When MgHf₃ in #139 is calculated with DFT (r2SCAN), the L* (CIELAB colour) is 80, the a* coordinate in CIELAB color space is -2, the CIELAB b* is 3 and the CIE 1976 a,b chroma is 4.
We ran DFT (r2SCAN) on Mg₃Co₃Si₈ in #216 and found that its R(450 nm) is 51 %, its R(550 nm) is 49 %, its R(633 nm) is 50 % and its R(650 nm) is 51 %.
We ran hybrid DFT (HSE06) on KCuMgS₂ in #13 and found that its calculated band gap Eg is 3.65 eV.
We ran r2SCAN+U on Sr₁₆V₈O₃₁ in #1 and found that its depth of the other spin channel's band edge below the valence band maximum is 0.49 eV and its fully spin-polarised energy range at the bottom of the conduction band is 0.13 eV.
When LaRh₂IrB in #123 is calculated with DFT (r2SCAN), the Bader volume averaged over La sites is 17.8 Å3, the Bader volume averaged over Rh sites is 16.9 Å3, the Bader volume averaged over Ir sites is 19.4 Å3 and the Bader volume averaged over B sites is 6.8 Å3.
When TiNiB₄ in #191 is calculated with DFT (r2SCAN), the C_abs/V of a small sphere in water (400–700 nm) is 16 μm²/μm³ and the C_abs/V of a small sphere in water (700–1350 nm) is 5.6 μm²/μm³.
When Ba₂YMoO₆ in #139 is calculated with hybrid DFT (HSE06), the calculated band gap Eg is 1.19 eV.
When ScMn₂SiC in #63 is calculated with DFT (r2SCAN), the average imaginary part of the interband relative permittivity (800–2500 nm) is 29.
When C₁₃H₁₇N₅OS₂Zn in #2 is calculated with r2SCAN+rVV10, the electron occupation of the 2p subshell per nitrogen atom is 3.8, the normalized first moment of the occupied N 2p projected density of states about the VBM is -4.12 eV, the electron occupation of the 1s subshell per hydrogen atom is 0.7, the normalized first moment of the occupied H 1s projected density of states about the VBM is -5.64 eV, the electron occupation of the 3p subshell per sulfur atom is 4.3 and the normalized first moment of the occupied S 3p projected density of states about the VBM is -1.65 eV.
When CaPt₂As₂ in #129 is calculated with hybrid DFT (HSE06), the calculated band gap Eg is 0.00 eV.
When Mg4SiS6 in Cc is calculated with DFT (r2SCAN), the r2SCAN band gap without spin-orbit coupling is 3.32 eV.
We ran DFT (r2SCAN) on CuSeS in P213 and found that its average volume per atom is 17.7 Å^3/atom.
We ran hybrid DFT (HSE06) on Cs₃USe₄ in #13 and found that its calculated min. direct gap is 2.01 eV.
We ran DFT (r2SCAN) on Mg₁₄SnSb in #187 and found that its elastic tensor component C11 is 74.2 GPa, its elastic tensor component C12 is 33.7 GPa, its elastic tensor component C13 is 22.8 GPa, its elastic tensor component C33 is 81.6 GPa and its elastic tensor component C44 is 15.1 GPa.
We ran DFT (r2SCAN) on BaCaPa₂O₇ in #119 and found that its calculated spin-orbit-corrected direct band-gap energy is 3.18 eV.
We ran DFT (r2SCAN) on Sc₄Ru₂PdIn in #166 and found that its shear modulus μ is 42.9 GPa, its modulus of elasticity is 115 GPa, its lateral contraction ratio ν is 0.35, its theoretical density is 6.97 g/cm3, its incompressibility K is 125 GPa and its universal anisotropy factor AU is 0.15.
We ran DFT (r2SCAN) on Sc₃Ir₂Ga₉ in #71 and found that its interband ε2 at 3 eV is 17 and its interband ε2 at 5 eV is 12.
When SrAuScS₃ in #11 is calculated with DFT (r2SCAN), the incompressibility is 55 GPa.
When Ca5Ag4Au in P4/mmm is calculated with DFT (r2SCAN), the average volume per atom is 24.7 Å^3/atom.
When ScMoGe in P4/nmm is calculated with DFT (r2SCAN), the product of resistivity and electron mean free path along the least favourable axis is 19.1 ×10⁻¹⁶ Ω m².
When ScTi₂Pd₈ in #12 is calculated with DFT (r2SCAN), the plasma energy is 2.71 eV, the root mean square (RMS) electron velocity on the Fermi surface is 2.81 ×10⁵ m/s, the electrical resistivity times electron MFP is 20.4 ×10⁻¹⁶ Ω m², the ωp,min is 2.28 eV, the max. plasma freq. is 2.94 eV and the ρ × λ (best axis) is 17.5 ×10⁻¹⁶ Ω m².
When Pd12AuSn3 in P4/mmm is calculated with DFT (r2SCAN), the unscreened intraband plasma energy is 3.07 eV, the minimum unscreened plasma energy over polarizations is 2.75 eV, the −Re(ε)/Im(ε) at a wavelength of 633 nm is 0.33, the total solar absorptance of an opaque surface is 35 %, the VLT (10 nm film) is 20 % and the hyperbolic bandwidth is 0.00 eV.
When K3Ce2EuO6 in C2/m is calculated with r2SCAN+U, the heat of formation is -2.90 eV/atom.
We ran DFT (r2SCAN) on Ta₂Ni₉Al in #123 and found that its DOS(EF) is 0.62 per eV per atom.